With hybrid DFT (HSE06), we obtain for the Mg–C complex (Mg_{Si}–C_{Si}) in 4H-CSi (4H polytype, charge +1, spin 3/2, on the hexagonal site of Si and the quasi-cubic site of Si, about Cs symmetry, nucleus: Si with 4 C at 1.85 to 1.88 Å, 1.85 Å from the atom with the most spin, mean of 2 alike) (remark: the isotropic part lacks core polarization) a ²⁹Si A-tensor principal component of least magnitude of 15.9 MHz, an intermediate-magnitude principal value of the ²⁹Si hyperfine tensor of 17.5 MHz and a ²⁹Si A-tensor eigenvalue of greatest magnitude of 18.4 MHz.
Calculations on the Zr–B complex (Zr_{Si}–B_{Si}) in alpha-quartz O2Si (charge 0, spin 1/2, about C1 symmetry, nucleus: Si with 4 O at 1.60 to 1.62 Å, 3.32 Å from the atom with the most spin) with hybrid DFT (HSE06) (remark: the isotropic part lacks core polarization) yield a ²⁹Si A-tensor principal component of least magnitude of -0.05 MHz, an intermediate-magnitude principal value of the ²⁹Si hyperfine tensor of 0.84 MHz and a ²⁹Si A-tensor eigenvalue of greatest magnitude of 0.95 MHz.
Calculations on B on Si's site next to Ti on Si's site in β-Si3N4 [P63/m] (charge 0, spin 1/2, about Cs symmetry, nucleus: Si with 4 N at 1.73 to 1.74 Å, 3.36 Å from the atom with the most spin, mean of 2 alike) with hybrid DFT (HSE06) (remark: the isotropic part lacks core polarization) yield a ²⁹Si A-tensor principal component of least magnitude of 2.86 MHz, an intermediate-magnitude principal value of the ²⁹Si hyperfine tensor of 4.14 MHz and a ²⁹Si A-tensor eigenvalue of greatest magnitude of 4.27 MHz.
Calculations on an interstitial Ti atom (Ti_{i}) in Si (charge 0, spin 1, about C3v symmetry, nucleus: Si with 4 Si at 2.34 to 2.35 Å, 4.52 Å from the atom with the most spin, mean of 6 alike) with hybrid DFT (HSE06) (remark: the ground state is unsure; the isotropic part lacks core polarization) yield a ²⁹Si A-tensor principal component of least magnitude of -4.86 MHz, an intermediate-magnitude principal value of the ²⁹Si hyperfine tensor of -4.98 MHz and a ²⁹Si A-tensor eigenvalue of greatest magnitude of -5.46 MHz.
Calculations on Ag on Si's site in zinc-blende SiGe [F-43m] (an ordered alloy, charge +1, spin 1, about Cs symmetry, nucleus: Si with 4 Ge at 2.40 Å, 10.05 Å from the atom with the most spin, mean of 2 alike) with hybrid DFT (HSE06) (remark: the isotropic part lacks core polarization) yield a ²⁹Si A-tensor principal component of least magnitude of -2.17 MHz, an intermediate-magnitude principal value of the ²⁹Si hyperfine tensor of -2.30 MHz and a ²⁹Si A-tensor eigenvalue of greatest magnitude of -5.74 MHz.